DFT results

monoclinic Al6 Mo1 Nb1 in C2/m, at a pressure of 8 GPa
functional: PBEsol
V/N: 14 Å^3/atom

tetragonal Ge2 N4 Si1 in I$\bar{4}$2d, -2.25% (100) biaxial strain, out-of-plane dimension fixed
functional: r2SCAN
mean nearest-neighbour (NN) spacing: 1.747 Å
minimum first-shell distance around Si: 1.716 Å
largest Si–ligand distance in the first coordination shell: 1.719 Å

rhombohedral Cu1 Li2 Mn3 O8 in R3m
functional: vdW-DF-cx
net magnetization: 0.6 μB/atom

monoclinic Al3 Ga2 N6 Y1 in Cm
functional: MACE-MPA-0 (machine-learned potential)
lowest zone-centre optic mode frequency (negative when imaginary): 139.4 cm^-1

monoclinic Hf1 O4 Se1 in P2/m, at a pressure of 7.5 GPa
functional: r2SCAN
calculated band gap E$_{g}$: 1.0 eV

NbW3Se8 in Pmm2
functional: r²SCAN+rVV10
V/N: 21 Å^3/atom

monoclinic C4 Cr1 Nb1 Ta4 in C2/m
functional: PET-OMat-S (machine-learned potential)
ΔH$_{f}$: -0.5 eV atom⁻¹

Ir2CoNi5Si8 in Pm
functional: GFN1-xTB (tight binding)
remark: doubtful: it relaxed to a cell whose proportions differ from the given one's by over 8%
V/N: 14 Å^3/atom